Relaxed structures from a DFT study of an Al vacancy near the interface of Al2O3 on Al0.25Ga0.75N(0001)

They can include metastable forms and reference structures, such as a clean host or a free molecule. Learned potentials proposed many of the starting structures, and made any amorphous part.

A periodic cell (Al70Ga56H4N75O79, charge +4, net moment 1 μB), relaxed in r2SCAN:
284
Lattice="11.4785 0 0 -0.4415 11.47 0 -0.3357 -0.4538 23.5157" pbc="T T T"
N 5.614 3.217 0.024
N 8.737 2.413 0.149
N 2.54 4.046 0.1
N 10.96 4.813 0.112
N 7.868 5.518 0.071
N 0.813 10.101 0.055
N 0.342 1.693 0.188
N 4.735 6.295 0.188
N 6.952 8.598 0.181
N 3.98 9.329 0.231
N 6.589 0.171 0.278
N 1.741 7.114 0.291
N 10.072 7.86 0.344
N 9.153 10.927 0.341
N 3.508 0.931 0.468
Al 5.304 1.507 0.669
Ga 2.113 2.279 0.667
Ga 10.471 3.037 0.732
Ga 7.383 3.751 0.662
Ga 4.341 4.48 0.736
Ga 2.568 10.539 0.697
Ga 1.223 5.29 0.783
Ga 9.589 6.02 0.8
Ga 6.558 6.774 0.76
Al 3.511 7.567 0.813
Al 5.705 9.847 0.817
Ga 10.983 11.345 0.805
Al 8.328 0.73 0.865
Ga 0.367 8.378 0.87
Ga 8.69 9.097 0.891
Al 3.496 0.955 2.515
N 5.282 1.429 2.653
N 2.137 2.211 2.709
N 10.53 2.985 2.706
N 7.425 3.751 2.684
N 4.326 4.492 2.718
N 6.537 6.811 2.732
N 3.416 7.555 2.711
N 5.703 9.909 2.714
N 2.604 10.645 2.745
N 8.285 0.688 2.759
N 1.252 5.329 2.76
N 9.639 6.043 2.773
N 8.755 9.101 2.822
N -0.472 11.375 2.798
N 0.431 8.373 2.859
Al 6.544 0.187 3.297
Ga 0.376 1.723 3.329
Ga 8.747 2.491 3.324
Ga 5.667 3.222 3.277
Ga 2.56 3.998 3.309
Ga 7.855 5.526 3.332
Ga 4.771 6.285 3.32
Ga 3.924 9.356 3.272
Ga 10.962 4.766 3.362
Al 1.704 7.065 3.361
Ga 10.097 7.829 3.384
Ga 6.98 8.584 3.377
Ga 0.904 10.171 3.416
Ga 9.197 10.891 3.364
N 6.554 0.157 5.217
N 4.074 9.162 5.187
N 0.281 1.727 5.317
N 8.767 2.475 5.304
N 5.644 3.225 5.256
N 2.546 3.98 5.287
N 10.927 4.711 5.341
N 7.823 5.56 5.3
N 4.804 6.281 5.296
N 1.666 7.048 5.278
N 10.078 7.863 5.349
N 7.029 8.556 5.345
N 9.213 10.825 5.342
N 1.061 10.181 5.619
Ga 8.336 0.68 5.925
Ga 7.444 3.775 5.913
Ga 4.321 4.502 5.9
Ga 9.606 6.038 5.925
Al 6.534 6.805 5.898
Ga 3.428 7.507 5.92
Al 8.754 9.072 5.945
Ga 5.702 9.855 5.918
Ga 5.51 1.509 5.975
Al 10.443 2.996 5.958
Ga 1.193 5.289 5.963
Ga 0.354 8.256 6.037
Ga 11.297 0.01 6.052
Ga 1.835 2.439 6.072
N 2.054 10.804 6.255
N 2.28 10.602 7.555
N 5.117 1.423 7.81
N 4.241 4.484 7.828
N 6.506 6.8 7.785
N 8.725 9.087 7.835
N 5.541 9.877 7.839
N 8.248 0.695 7.873
N 2.01 2.234 7.941
N 10.47 2.89 7.861
N 7.406 3.681 7.859
N 1.226 5.21 7.926
N 9.581 5.986 7.862
N 3.386 7.601 7.852
N 0.285 8.246 7.943
N -0.113 -0.055 7.955
Ga 4.749 6.284 8.429
Al 3.879 9.288 8.447
Ga 6.483 0.166 8.528
Ga 3.364 0.96 8.477
Al 8.716 2.439 8.486
Ga 5.605 3.256 8.464
Al 2.556 3.998 8.528
Ga 10.873 4.712 8.538
Ga 7.808 5.511 8.486
Ga 6.941 8.592 8.456
Al 0.265 1.683 8.618
Ga 1.648 7.02 8.562
Ga 9.985 7.745 8.558
Ga 0.624 10.006 8.606
Ga 9.119 10.861 8.551
N 4.734 6.273 10.331
N 3.796 9.421 10.3
N 6.418 0.201 10.449
N 3.327 0.866 10.407
N 8.748 2.447 10.357
N 5.573 3.256 10.37
N 2.629 3.967 10.406
N 7.778 5.524 10.421
N 6.893 8.694 10.37
N 0.268 1.67 10.52
N 10.848 4.685 10.491
N 1.662 7.016 10.501
N 10.016 7.744 10.481
N 0.802 10.03 10.505
N 9.171 10.873 10.472
Ga 7.38 3.704 10.938
Ga 1.204 5.186 10.93
Ga 5.088 1.504 11.036
Al 4.361 4.555 11.013
Ga 6.471 6.852 10.985
Ga 3.46 7.586 10.991
Ga 8.701 9.094 11.046
Al 5.554 9.905 10.987
Ga 8.236 0.677 11.104
Ga 2.051 2.22 11.096
Al 10.421 2.925 11.085
Al 2.508 10.589 11.102
Ga -0.11 -0.192 11.237
Ga 9.503 5.993 11.214
Ga 0.295 8.227 11.192
H 8.213 0.63 12.63
O 7.318 3.343 12.75
O 4.749 4.768 12.748
O 1.165 4.982 12.739
O 6.587 7.357 12.728
O 5.28 9.914 12.706
O 4.694 2.019 12.822
O 3.865 7.481 12.77
O 9.052 8.943 12.843
O 10.38 2.975 12.888
O 2.559 10.782 12.869
O 1.845 2.41 12.986
O 8.979 6.086 13.022
O -0.264 10.703 12.995
O 0.222 7.852 13.058
Al 5.679 3.373 13.639
Al 8.142 7.63 13.588
Al 0.48 3.575 13.699
Al 5.311 8.31 13.707
Al 8.733 2.849 13.785
Al 3.993 6.037 13.808
Al 0.841 6.363 13.816
Al 4.126 10.763 13.838
Al 3.291 2.163 13.995
Al 10.558 9.16 13.992
Al 1.127 11.134 14.191
O 8.698 1.262 14.613
O -0.364 5.317 14.597
O 2.416 6.162 14.662
O 5.565 0.405 14.797
O 4.148 3.531 14.825
Al 9.335 5.69 14.817
O 6.959 8.567 14.763
O 4.222 9.315 14.848
O 5.099 6.787 14.919
O 3.126 0.642 14.955
O 9.616 7.589 14.985
O 0.449 0.788 15.068
O 6.704 2.907 15.079
O 9.033 3.943 15.081
O 0.747 9.619 15.11
O 9.477 10.182 15.134
Al 10.17 0.436 15.272
Al 7.062 1.074 15.439
O 0.882 3.345 15.413
O 7.526 5.851 15.517
Al 7.998 9.547 15.861
Al 6.515 7.232 16.02
Al 7.502 4.135 16.194
Al 4.541 0.748 16.336
Al -0.107 4.741 16.348
Al 2.366 6.345 16.433
O 7.278 11.02 16.424
Al 4.038 9.015 16.534
Al 0.553 1.931 16.554
Al 4.357 3.867 16.569
O 2.531 8.092 16.746
O 10.316 1.287 16.787
O 9.753 5.691 16.827
Al 0.999 9.091 16.766
O 0.739 6.161 16.861
Al 9.658 7.473 16.91
O 6.154 1.344 17.037
O 7.995 8.162 16.983
O 3.817 2.263 17.084
O 5.93 4.421 17.224
O 5.316 7.949 17.226
O 3.264 5.096 17.303
O 10.817 8.778 17.298
O 3.966 10.652 17.275
O -0.192 3.415 17.566
O 8.49 3.706 17.682
Al 7.17 0.306 17.942
O 1.542 1.329 17.985
Al 9.61 2.386 17.963
O 1.592 9.807 18.352
Al 9.081 5.251 18.562
O 8.488 1.117 18.674
Al 3.235 2.233 18.736
O 9.741 7.127 18.876
Al 5.087 7.578 18.945
Al 5.892 4.539 19.044
Al 10.27 9.19 18.969
Al 1.495 -0.099 19.052
Al 4.11 10.552 19.141
O 5.908 10.708 19.088
Al 2.934 5.215 19.242
O 8.689 10.023 19.222
O -0.632 10.91 19.178
Al 0.273 3.36 19.349
O 2.109 3.574 19.25
O 4.657 5.917 19.318
O 3.764 8.735 19.296
O 3.432 0.53 19.437
O 1.696 6.558 19.357
O 10.57 2.05 19.485
O 4.77 3.18 19.531
O 10.64 4.842 19.529
Al 1.958 8.361 19.515
Al 9.85 0.385 19.565
O 7.527 5.134 19.571
Al -0.168 6.577 19.697
Al 7.114 9.608 19.723
O 6.514 8.01 19.809
O 0.135 8.44 19.953
O 1.599 -0.33 21.009
O 6.714 1.961 21.227
O 0.541 3.506 21.235
O 3.057 5.03 21.173
O 3.999 10.556 21.216
Al 3.218 0.384 21.291
O 9.314 0.528 21.304
O 2.058 8.596 21.346
Al 5.245 2.852 21.386
O 5.812 4.666 21.416
O 3.413 2.151 21.509
O 8.933 3.767 21.475
Al 7.604 5.054 21.483
O 10.852 6.299 21.474
O 7.243 9.681 21.503
O 8.048 6.843 21.611
O 4.848 7.558 21.602
O 10.041 9.2 21.635
Al 0.475 9.511 21.59
Al 8.342 2.035 21.748
Al 2.241 3.551 21.715
Al 10.594 4.474 21.684
Al 6.651 7.988 21.737
Al 4.489 5.809 21.819
Al 3.693 8.918 21.86
Al 9.655 7.462 22.018
Al 8.762 10.394 22.022
H -0.032 1.205 22.681
H 6.308 -0.308 22.767
H 1.34 6.691 22.786

A periodic cell (Al70Ga56H4N75O79, charge +4, net moment 1 μB), relaxed in r2SCAN:
284
Lattice="11.4785 0 0 -0.4415 11.47 0 -0.3357 -0.4538 23.5157" pbc="T T T"
N 3.488 0.89 0.027
N 5.568 3.17 0.105
N 2.527 3.985 0.139
N 10.939 4.796 0.106
N 7.824 5.49 0.084
N 0.786 10.082 0.105
N 0.358 1.695 0.203
N 8.714 2.401 0.155
N 4.696 6.29 0.227
N 6.904 8.591 0.205
N 6.517 0.16 0.344
N 1.739 7.063 0.295
N 10.014 7.831 0.33
N 3.942 9.324 0.254
N 9.09 10.921 0.324
Al 5.164 1.46 0.732
Ga 2.191 2.172 0.717
Ga 10.458 3.017 0.72
Ga 7.334 3.715 0.672
Ga 2.583 10.623 0.667
Ga 10.912 11.365 0.721
Ga 4.318 4.463 0.766
Ga 1.21 5.227 0.785
Ga 9.549 5.98 0.782
Ga 6.527 6.756 0.771
Al 3.488 7.579 0.847
Ga 0.329 8.296 0.768
Al 8.265 0.728 0.86
Ga 8.645 9.089 0.875
Al 5.652 9.833 0.857
N 5.141 1.373 2.722
N 10.513 2.965 2.701
N 7.386 3.716 2.7
N 6.504 6.798 2.746
N 2.526 10.654 2.708
N 10.915 11.382 2.747
N 8.229 0.685 2.756
N 2.165 2.127 2.756
N 4.3 4.5 2.752
N 1.241 5.288 2.765
N 9.596 5.999 2.76
N 3.386 7.6 2.779
N 0.366 8.275 2.799
N 8.701 9.089 2.814
N 5.621 9.895 2.783
Ga 0.769 10.092 2.946
Al 6.499 0.19 3.329
Al 3.439 0.868 3.331
Ga 0.359 1.711 3.318
Ga 8.728 2.481 3.332
Ga 5.624 3.196 3.301
Ga 2.55 3.956 3.333
Ga 7.809 5.492 3.334
Ga 4.742 6.29 3.348
Al 1.681 7.022 3.35
Ga 10.019 7.785 3.332
Ga 3.834 9.406 3.338
Ga 9.124 10.886 3.346
Ga 10.942 4.745 3.351
Ga 6.927 8.57 3.386
N 6.545 0.196 5.237
N 0.323 1.721 5.301
N 8.795 2.485 5.308
N 5.622 3.211 5.276
N 2.564 3.881 5.303
N 10.934 4.719 5.329
N 7.775 5.544 5.301
N 4.752 6.377 5.319
N 1.673 7.008 5.262
N 9.995 7.823 5.303
N 9.158 10.826 5.321
N 3.444 0.588 5.413
N 6.965 8.577 5.351
N 3.715 9.667 5.44
Ga 8.267 0.723 5.934
Ga 5.259 1.442 5.943
Ga 7.406 3.735 5.918
Ga 4.318 4.518 5.898
Ga 9.549 5.971 5.92
Al 6.51 6.818 5.915
Al 8.716 9.078 5.939
Ga 2.088 2.124 6.009
Al 10.492 3.005 5.952
Ga 1.244 5.157 5.961
Ga 3.385 7.606 5.966
Ga 0.23 7.926 6.025
Ga 5.709 9.925 5.951
Ga 11.11 0.161 6.062
N 2.946 10.736 6.055
N 2.748 10.662 7.473
N 4.285 4.505 7.827
N 6.55 6.814 7.794
N 0.369 8.308 7.849
N 8.776 9.098 7.819
N -0.034 -0.043 7.896
N 8.32 0.711 7.878
N 5.214 1.464 7.856
N 2.077 2.226 7.933
N 10.526 2.904 7.851
N 7.464 3.706 7.862
N 1.271 5.228 7.916
N 9.636 6.017 7.852
N 3.446 7.634 7.87
N 5.642 9.894 7.86
Ga 4.789 6.296 8.433
Al 3.939 9.359 8.431
Ga 6.543 0.208 8.544
Ga 3.459 0.988 8.494
Al 8.77 2.461 8.485
Ga 5.661 3.269 8.463
Al 2.6 3.985 8.504
Ga 10.92 4.727 8.534
Ga 7.852 5.527 8.489
Ga 1.718 7.035 8.549
Ga 10.034 7.785 8.549
Ga 6.989 8.604 8.47
Ga 0.778 10.079 8.481
Ga 9.173 10.866 8.547
Al 0.353 1.718 8.592
N 4.782 6.29 10.334
N 3.865 9.442 10.3
N 3.39 0.888 10.426
N 8.798 2.469 10.353
N 5.622 3.284 10.376
N 2.672 3.983 10.391
N 7.832 5.546 10.421
N 6.953 8.708 10.38
N 0.886 10.059 10.408
N 6.488 0.219 10.472
N 0.321 1.685 10.497
N 10.895 4.703 10.481
N 1.711 7.038 10.477
N 10.082 7.771 10.459
N 9.237 10.884 10.452
Ga 7.426 3.724 10.942
Ga 1.255 5.201 10.92
Ga 5.148 1.527 11.044
Al 4.402 4.572 11.011
Ga 6.518 6.866 10.989
Ga 3.516 7.616 10.98
Ga 8.756 9.112 11.042
Al 5.611 9.923 11
Ga 8.304 0.697 11.102
Ga 2.105 2.235 11.09
Al 10.471 2.938 11.077
Al 2.577 10.609 11.089
Ga -0.038 -0.177 11.19
Ga 9.557 6.013 11.211
Ga 0.359 8.261 11.165
H 8.348 0.642 12.627
O 7.347 3.348 12.75
O 1.194 4.997 12.729
O 6.613 7.365 12.732
O 5.316 9.927 12.719
O 4.726 2.031 12.827
O 4.771 4.781 12.752
O 3.888 7.498 12.767
O 9.086 8.946 12.835
O 10.414 2.985 12.88
O -0.207 10.691 12.945
O 2.59 10.779 12.861
O 1.875 2.425 12.98
O 9.014 6.102 13.011
O 0.256 7.864 13.03
Al 5.699 3.386 13.642
Al 8.167 7.641 13.59
Al 0.511 3.587 13.697
Al 5.334 8.322 13.714
Al 8.763 2.853 13.777
Al 4.012 6.053 13.805
Al 0.863 6.376 13.806
Al 4.148 10.769 13.845
Al 3.317 2.165 13.993
Al 10.588 9.168 13.982
Al 1.148 11.141 14.181
O 8.706 1.274 14.619
O -0.34 5.324 14.586
O 2.434 6.178 14.656
O 5.57 0.418 14.812
O 4.159 3.532 14.829
Al 9.359 5.698 14.811
O 6.98 8.578 14.762
O 3.131 0.643 14.949
O 5.119 6.801 14.916
O 4.243 9.327 14.861
O 9.638 7.597 14.981
O 0.453 0.791 15.052
O 6.716 2.918 15.08
O 9.049 3.953 15.071
O 0.747 9.627 15.105
O 9.488 10.194 15.115
Al 10.177 0.446 15.273
Al 7.067 1.09 15.448
O 0.895 3.348 15.415
O 7.545 5.867 15.508
Al 8.013 9.561 15.859
Al 6.526 7.244 16.021
Al 7.511 4.15 16.182
Al -0.093 4.747 16.345
Al 4.543 0.754 16.357
Al 2.375 6.364 16.427
O 7.287 11.028 16.43
Al 0.565 1.931 16.558
Al 4.346 3.867 16.575
Al 4.044 9.041 16.552
O 2.535 8.112 16.742
O 10.326 1.292 16.788
O 9.764 5.692 16.82
O 0.745 6.178 16.847
Al 1 9.106 16.771
Al 9.665 7.473 16.912
O 6.16 1.357 17.044
O 8.006 8.174 16.983
O 3.809 2.263 17.1
O 5.929 4.441 17.201
O 5.319 7.958 17.229
O 3.262 5.109 17.298
O 10.814 8.786 17.301
O 3.959 10.668 17.305
O -0.192 3.424 17.566
O 8.488 3.712 17.677
Al 7.163 0.308 17.95
O 1.533 1.332 18.001
Al 9.612 2.392 17.959
O 1.573 9.806 18.369
Al 9.076 5.251 18.564
O 8.49 1.118 18.671
Al 3.228 2.221 18.767
O 9.729 7.109 18.874
Al 5.063 7.579 18.942
Al 5.881 4.549 19.012
Al 10.277 9.222 18.964
Al 1.52 -0.086 19.101
O 5.9 10.715 19.099
O 2.105 3.588 19.237
Al 2.918 5.222 19.243
Al 4.087 10.573 19.212
O -0.631 10.931 19.184
Al 0.28 3.358 19.346
O 4.642 5.916 19.318
O 3.744 8.731 19.307
O 8.687 10.019 19.26
O 1.674 6.564 19.36
O 3.394 0.53 19.492
O 10.56 2.065 19.492
O 4.783 3.189 19.504
O 10.631 4.834 19.547
Al 1.942 8.366 19.525
Al 9.85 0.4 19.574
O 7.508 5.124 19.576
Al -0.183 6.579 19.704
Al 7.096 9.601 19.724
O 6.486 8.006 19.817
O 0.108 8.444 19.966
O 1.575 -0.347 21.041
O 6.685 1.968 21.248
O 0.537 3.504 21.243
O 3.019 5.045 21.194
O 3.986 10.534 21.214
O 9.293 0.532 21.308
Al 5.206 2.849 21.343
O 2.03 8.578 21.368
Al 3.187 0.383 21.513
O 3.416 2.207 21.457
O 8.907 3.764 21.482
O 5.771 4.655 21.454
Al 7.563 5.035 21.486
O 10.822 6.301 21.48
O 7.205 9.67 21.509
O 7.997 6.829 21.622
O 4.816 7.542 21.625
Al 0.454 9.508 21.595
Al 2.232 3.547 21.742
Al 10.575 4.465 21.663
Al 6.606 7.983 21.742
O 10.017 9.194 21.663
Al 8.315 2.034 21.754
Al 4.454 5.8 21.852
Al 3.669 8.91 21.869
Al 9.605 7.452 21.998
Al 8.722 10.39 22
H 0.036 1.246 22.695
H 6.195 -0.311 22.831
H 1.4 6.62 22.786

A periodic cell (Al70Ga56H4N75O79, charge +2, net moment 1 μB), relaxed in r2SCAN:
284
Lattice="11.4785 0 0 -0.4415 11.47 0 -0.3357 -0.4538 23.5157" pbc="T T T"
N 3.513 0.89 0.025
N 5.6 3.179 0.042
N 2.545 4.005 0.116
N 10.965 4.795 0.112
N 7.866 5.497 0.072
N 0.831 10.096 0.091
N 0.372 1.673 0.216
N 8.743 2.401 0.153
N 4.731 6.287 0.203
N 6.954 8.591 0.193
N 6.569 0.166 0.316
N 1.745 7.09 0.301
N 3.972 9.33 0.275
N 10.074 7.847 0.35
N 9.152 10.925 0.355
Al 5.201 1.464 0.714
Ga 2.197 2.187 0.71
Ga 10.493 3.008 0.741
Ga 7.368 3.72 0.675
Ga 2.588 10.637 0.744
Ga 4.34 4.456 0.751
Ga 1.232 5.251 0.793
Ga 9.592 5.999 0.804
Ga 6.563 6.758 0.765
Al 3.506 7.56 0.817
Al 5.708 9.841 0.826
Ga 10.992 11.334 0.84
Al 8.316 0.725 0.881
Ga 0.378 8.371 0.878
Ga 8.698 9.095 0.9
N 5.203 1.393 2.657
N 2.162 2.172 2.684
N 10.534 2.968 2.708
N 7.419 3.728 2.686
N 4.328 4.484 2.721
N 6.543 6.795 2.731
N 3.419 7.551 2.74
N 5.705 9.89 2.744
N 8.274 0.678 2.769
N 1.252 5.315 2.758
N 9.636 6.024 2.771
N 8.755 9.096 2.826
N 2.611 10.669 2.767
N -0.467 11.349 2.821
N 0.431 8.347 2.853
Ga 3.922 9.351 3.173
Al 6.526 0.199 3.317
Al 3.474 0.965 3.346
Ga 8.753 2.481 3.345
Ga 5.659 3.192 3.307
Ga 2.557 3.974 3.329
Ga 7.855 5.497 3.344
Ga 4.784 6.26 3.325
Ga 0.388 1.708 3.356
Ga 10.964 4.747 3.369
Al 1.692 7.044 3.368
Ga 10.094 7.813 3.378
Ga 6.993 8.56 3.381
Ga 9.198 10.892 3.399
Ga 0.908 10.135 3.465
N 6.519 0.167 5.222
N 3.429 1.062 5.195
N 0.311 1.728 5.324
N 8.787 2.474 5.312
N 5.669 3.217 5.272
N 2.533 4.007 5.287
N 10.928 4.713 5.339
N 7.823 5.548 5.305
N 4.814 6.302 5.289
N 1.675 7.059 5.274
N 10.063 7.856 5.341
N 7.019 8.548 5.341
N 9.209 10.836 5.362
N 1.008 10.189 5.599
Ga 8.297 0.691 5.922
Ga 5.144 1.421 5.871
Ga 2.106 2.196 5.919
Ga 7.42 3.734 5.912
Ga 4.319 4.47 5.874
Ga 9.604 6.02 5.922
Al 6.543 6.794 5.903
Ga 3.433 7.47 5.916
Al 8.761 9.091 5.944
Ga 5.749 9.88 5.9
Ga 11.365 -0.011 6.042
Al 10.499 2.968 5.954
Ga 1.214 5.237 5.954
Ga 0.341 8.251 6.007
N 2.254 10.359 6.184
N 2.336 10.479 7.554
N 5.117 1.425 7.826
N 4.244 4.487 7.815
N 6.51 6.8 7.785
N 3.401 7.609 7.828
N 8.716 9.097 7.833
N 5.526 9.87 7.8
N 8.24 0.703 7.875
N 2.01 2.228 7.909
N 10.469 2.907 7.863
N 7.413 3.69 7.866
N 1.225 5.226 7.923
N 9.586 6.003 7.861
N 0.292 8.282 7.917
N 11.343 -0.03 7.967
Ga 5.606 3.233 8.431
Ga 4.749 6.277 8.412
Ga 6.928 8.598 8.44
Al 3.82 9.35 8.389
Ga 6.462 0.198 8.489
Ga 3.363 1.005 8.474
Al 8.72 2.446 8.473
Al 2.546 3.975 8.479
Ga 10.875 4.718 8.521
Ga 7.813 5.509 8.476
Ga 1.643 7.035 8.531
Ga 9.991 7.768 8.538
Ga 9.119 10.886 8.537
Al 0.287 1.705 8.576
Ga 0.644 10.07 8.567
N 4.732 6.279 10.32
N 3.792 9.431 10.276
N 6.417 0.199 10.43
N 3.324 0.87 10.416
N 8.746 2.455 10.353
N 5.571 3.264 10.36
N 2.626 3.972 10.381
N 7.778 5.534 10.418
N 6.885 8.703 10.358
N 0.268 1.682 10.507
N 10.846 4.697 10.483
N 1.663 7.028 10.479
N 10.016 7.757 10.467
N 0.801 10.043 10.489
N 9.165 10.882 10.469
Ga 7.375 3.71 10.921
Ga 1.208 5.193 10.901
Ga 5.09 1.507 11.013
Al 4.355 4.557 10.989
Ga 6.469 6.862 10.967
Ga 3.463 7.604 10.961
Ga 8.698 9.106 11.027
Al 5.54 9.914 10.967
Ga 8.226 0.682 11.084
Ga 2.048 2.228 11.073
Al 10.423 2.931 11.066
Al 2.506 10.595 11.091
Ga -0.109 -0.179 11.212
Ga 9.505 6.002 11.197
Ga 0.297 8.245 11.163
H 8.19 0.656 12.614
O 7.316 3.362 12.744
O 4.73 4.766 12.74
O 1.164 4.99 12.72
O 6.583 7.367 12.716
O 5.27 9.924 12.697
O 4.704 2.012 12.82
O 3.862 7.496 12.752
O 9.047 8.951 12.832
O 10.383 2.98 12.879
O 2.555 10.779 12.868
O 1.853 2.418 12.98
O 8.981 6.099 13.015
O 0.221 7.863 13.041
O -0.269 10.712 12.988
Al 5.677 3.374 13.628
Al 8.138 7.638 13.573
Al 0.49 3.576 13.682
Al 5.305 8.323 13.695
Al 8.733 2.856 13.77
Al 3.989 6.052 13.786
Al 0.839 6.371 13.794
Al 4.122 10.774 13.841
Al 3.299 2.158 13.983
Al 10.556 9.168 13.975
Al 1.125 11.134 14.18
O 8.7 1.272 14.612
O -0.362 5.329 14.586
O 2.414 6.174 14.644
O 5.565 0.409 14.81
O 4.151 3.515 14.831
Al 9.338 5.702 14.808
O 6.958 8.574 14.755
O 5.097 6.796 14.903
O 4.228 9.328 14.857
O 3.13 0.641 14.952
O 9.615 7.6 14.982
O 0.455 0.791 15.067
O 6.707 2.911 15.072
O 9.03 3.953 15.066
O 0.744 9.626 15.11
O 9.475 10.192 15.126
Al 10.175 0.445 15.264
Al 7.063 1.082 15.44
O 0.876 3.348 15.403
O 7.523 5.859 15.512
Al 8 9.551 15.855
Al 6.509 7.239 16.008
Al 7.502 4.142 16.184
Al -0.103 4.744 16.335
Al 4.541 0.755 16.357
Al 2.37 6.359 16.418
O 7.275 11.02 16.424
Al 0.562 1.93 16.561
Al 4.351 3.862 16.577
Al 4.038 9.04 16.551
O 2.53 8.107 16.733
O 10.317 1.293 16.781
O 9.755 5.696 16.813
O 0.745 6.163 16.85
Al 0.999 9.108 16.771
Al 9.658 7.478 16.915
O 6.165 1.355 17.041
O 7.993 8.167 16.977
O 3.816 2.261 17.114
O 5.932 4.426 17.214
O 5.316 7.954 17.221
O 3.273 5.116 17.286
O 10.815 8.786 17.3
O 3.97 10.667 17.303
O -0.192 3.419 17.556
O 8.493 3.71 17.672
Al 7.169 0.305 17.947
O 1.529 1.33 18
Al 9.615 2.391 17.959
O 1.581 9.807 18.362
Al 9.089 5.253 18.56
O 8.497 1.113 18.668
Al 3.265 2.23 18.796
O 9.739 7.116 18.865
Al 5.082 7.589 18.944
Al 5.899 4.547 19.036
Al 10.294 9.219 18.973
Al 1.535 -0.084 19.103
O 5.913 10.716 19.103
O 2.119 3.594 19.219
Al 2.934 5.227 19.24
O 8.7 10.022 19.226
Al 4.1 10.573 19.218
O -0.617 10.93 19.186
Al 0.289 3.364 19.339
O 4.66 5.924 19.309
O 3.756 8.735 19.285
O 1.692 6.567 19.351
O 3.41 0.527 19.48
O 10.567 2.066 19.485
O 4.8 3.189 19.518
O 10.649 4.843 19.515
Al 1.956 8.369 19.529
Al 9.861 0.396 19.571
O 7.532 5.133 19.572
Al -0.171 6.579 19.699
Al 7.122 9.616 19.736
O 6.507 8.021 19.816
O 0.129 8.437 19.962
O 1.596 -0.347 21.032
O 6.722 1.979 21.225
O 0.556 3.517 21.224
O 3.049 5.047 21.175
O 4.001 10.534 21.208
O 9.316 0.528 21.305
O 3.422 2.205 21.439
Al 5.238 2.848 21.392
O 5.806 4.671 21.428
O 2.058 8.579 21.364
Al 3.198 0.38 21.539
O 8.939 3.766 21.473
Al 7.602 5.046 21.497
O 10.844 6.292 21.471
O 7.258 9.677 21.513
O 8.044 6.841 21.615
O 4.842 7.559 21.619
Al 0.486 9.517 21.63
Al 2.25 3.556 21.74
Al 10.601 4.464 21.694
Al 6.648 7.99 21.747
O 10.049 9.198 21.655
Al 8.345 2.035 21.762
Al 4.483 5.809 21.837
Al 3.686 8.921 21.897
Al 9.654 7.458 22.028
Al 8.773 10.398 22.039
H 0.015 1.172 22.71
H 6.269 -0.299 22.804
H 1.354 6.67 22.795
